[HSE06] AlH₂O₄Tl in Pc: calculated bandgap = 3.0 eV
[r²SCAN] CNbTa in P3m1, dilute-limit Al incorporation: dissolution energy of aluminum = 1.14 eV, enthalpy of solution of Al at saturation = 1.77 eV, Al-induced volume change per dopant atom = -1.9 Å^3
[HSE06] BaCs₂O₈Rb₂SrTh₂ in Pma2, carriers: holes: HSE06 hole effective mass along the lightest direction = 2.29 m₀, HSE06-calculated hole mass m_h along the highest-mass direction = 7.92 m₀, assured DOS mass m_d* for holes from HSE06 = 2.96 m₀, valence-band N_v*K* at the HSE06 level = 0.8, assured hole Fermi surface complexity factor (HSE06) = 0.8, minimum vertical separation between the two highest valence bands near the VBM (HSE06) = 0.01 eV
[HSE06] Mo₂O₈Pt in P2/c: magnetic moment = 0.0 μB per atom
[r²SCAN] AuCd₁₆Ge₈P₃₁Si₈ in P1, (110) surface plane: surface energy σ = 0.8 J m⁻²
[r²SCAN+rVV10] InSiSe3 in R-3: crystal density = 5.05 g/cm³, E_compound − E_competing phases = -52 meV atom⁻¹, E_coh = 3.72 eV/atom
[r²SCAN, against HSE06's band edges] silicon(IV) selenide in I4̄2d, As-for-Se substitution (As_Se): defect donor level below the conduction band edge = 2.50 eV, acceptor level position above E_v = 2.17 eV, depth of the defect's deepest level from the nearer band edge = 1.10 eV, acceptor-related emission peak energy = 1.78 eV, defect capture barrier E_b (classical) = 1.99 eV
[r²SCAN] MoSn16Ge15Si31As in P1: average volume per atom = 24 Å³ per atom